DFT results

Li3NbO4 in I4/mmm, (100) surface plane, thickness t = 8.2 Å; HSE06; mean NN distance 1.939 Å; film thickness measured between the outermost atomic centers 7.140 Å; minimum interatomic distance 1.835 Å
A15 Mo3Ge, Fe_Ge defect, 1/8 substitution; PBEsol; DOS within ~0.4 eV of E_F 0.566 states/eV per atom; spin polarization around the Fermi energy -11.40 %; largest atomic spin magnetic moment 2.215 μB
MgYAl in P31m, Ga_Al defect (next to 3 Mg and 6 Y), 1/9 substitution; HSE06 (remark: doubtful: it includes the strain energy of another functional's geometry); energy of substitution -0.56 eV
MnNiS4 in Imma, N_S defect (next to 2 Mn and 1 Ni), N doping level: 12.5%; r²SCAN+rVV10 (remark: not the ground state); DOS within ~0.4 eV of E_F 0.297 states/eV per atom; spin polarization around the Fermi energy 12.34 %; total spin moment per cell 4.76 μB
Zr3TiN4 in P-1, O_N defect (next to 1 Ti and 5 Zr), 1/16 substitution; r2SCAN; a-axis lattice constant 3.189 Å; unit cell dimension b 5.521 Å; unit-cell edge length c 5.530 Å; mean distance between the dopant and its 6 nearest neighbours 2.340 Å; volume change per atom 0.080 %
PdNiCu in I4mm; MACE-MPA-0 (machine-learned potential); lowest zone-centre optic mode frequency (negative when imaginary) 133.2 cm^-1
BaCaAu2In2 in C2/m; r2SCAN; a-axis lattice constant 8.457 Å; unit cell dimension b 4.853 Å; unit-cell edge length c 8.062 Å; mass density 8.040 g/cm^3; mean NN distance 3.027 Å; mean interatomic distance between barium and its 14 nearest neighbouring atoms 3.773 Å
TiCu6GeSe8 in I-4m2, Cu_Se^{0} defect (next to 3 Cu and 1 Ge), 32-site supercell, all Δμ = 0 relative to the elemental phases; PET-OMAD-S (machine-learned potential); E_form 2.28 eV